Simulation summary

When KSrFeCmO6 (F-43m, cubic) is calculated with r2SCAN+U, the colour CIELAB (L*) is 63, the colour CIELAB (a*) is 5, the colour CIELAB (b*) is 12 and the colour CIELAB (C*) is 13.
We ran DFT-r2SCAN on SrCaLa2Pt (P4/mmm, tetragonal) and found that its colour CIELAB (L*) is 79, its colour CIELAB (a*) is 3, its colour CIELAB (b*) is 9 and its colour CIELAB (C*) is 9.
We ran DFT-r2SCAN on Sr2NiPd3Ge4 (P-4m2, tetragonal) and found that its colour CIELAB (L*) is 82, its colour CIELAB (a*) is 0.00, its colour CIELAB (b*) is 12 and its colour CIELAB (C*) is 12.
When Y3Pd2Si4 (C2/m) is calculated with DFT-r2SCAN, the colour CIELAB (L*) is 74, the colour CIELAB (a*) is 4, the colour CIELAB (b*) is 14 and the colour CIELAB (C*) is 15.
When La3NbSb5 (P63/mcm, hexagonal) is calculated with r2SCAN+rVV10, the colour CIELAB (L*) is 75, the colour CIELAB (a*) is 2, the colour CIELAB (b*) is 3 and the colour CIELAB (C*) is 4.
We ran DFT-r2SCAN on Sc3IrCu2Al3 (P-62m) and found that its colour CIELAB (L*) is 77, its colour CIELAB (a*) is -1, its colour CIELAB (b*) is 9 and its colour CIELAB (C*) is 9.
We ran DFT-r2SCAN on Ag8InSn2 (C2/m, monoclinic) and found that its colour CIELAB (L*) is 86, its colour CIELAB (a*) is -1, its colour CIELAB (b*) is 1 and its colour CIELAB (C*) is 1.
We ran DFT-r2SCAN on La2Pd4GeSb3 (P-4m2, tetragonal) and found that its colour CIELAB (L*) is 75, its colour CIELAB (a*) is -1, its colour CIELAB (b*) is 5 and its colour CIELAB (C*) is 5.
We ran DFT-r2SCAN on Nb3Ru5B2 (P4/mbm) and found that its colour CIELAB (L*) is 81, its colour CIELAB (a*) is 0.00, its colour CIELAB (b*) is -1 and its colour CIELAB (C*) is 1.
We ran DFT-r2SCAN on HfPdCuAl (P-6m2, hexagonal) and found that its colour CIELAB (L*) is 73, its colour CIELAB (a*) is -1, its colour CIELAB (b*) is 2 and its colour CIELAB (C*) is 2.
We ran r2SCAN+rVV10 on RbYCu2Sb2 (P-3m1) and found that its colour CIELAB (L*) is 70, its colour CIELAB (a*) is 5, its colour CIELAB (b*) is 3 and its colour CIELAB (C*) is 5.
We ran DFT-r2SCAN on Zr3CBiN (P-3m1, trigonal) and found that its colour CIELAB (L*) is 83, its colour CIELAB (a*) is 0.00, its colour CIELAB (b*) is 14 and its colour CIELAB (C*) is 14.
We ran DFT-r2SCAN on Ca3Ag4Ga2 (C2/m) and found that its colour CIELAB (L*) is 86, its colour CIELAB (a*) is -2, its colour CIELAB (b*) is -2 and its colour CIELAB (C*) is 3.
When SrMgCu2Zn (Imm2) is calculated with DFT-r2SCAN, the colour CIELAB (L*) is 89, the colour CIELAB (a*) is -3, the colour CIELAB (b*) is 13 and the colour CIELAB (C*) is 13.
We ran DFT-r2SCAN on Sr2Pd3Al4Si (P-4m2) and found that its colour CIELAB (L*) is 86, its colour CIELAB (a*) is -5, its colour CIELAB (b*) is 8 and its colour CIELAB (C*) is 10.
We ran r2SCAN+rVV10 on Y4PI5 (C2/m, monoclinic) and found that its colour CIELAB (L*) is 63, its colour CIELAB (a*) is -6, its colour CIELAB (b*) is 21 and its colour CIELAB (C*) is 22.